According to HSE06, CdAlSbSe (Pmn21) has a theoretical E$_{g}$ of 1.48 eV.